DFT results

* Ni2Ge3 (space group Pnma): r2SCAN real part ε1 of the complex permittivity for 633 nm light 2.7, imaginary dielectric function ε2(633 nm) 26
* Rh4InSb3 (space group Pm): r2SCAN real part ε1 of the complex permittivity for 633 nm light 3.6, imaginary dielectric function ε2(633 nm) 21
* Sc3Zn2 (space group P4/mmm): r2SCAN real part ε1 of the complex permittivity for 633 nm light 0.64, imaginary dielectric function ε2(633 nm) 15
* Tb2Ni2In (space group Cmmm): r2SCAN real part ε1 of the complex permittivity for 633 nm light -5.3, imaginary dielectric function ε2(633 nm) 17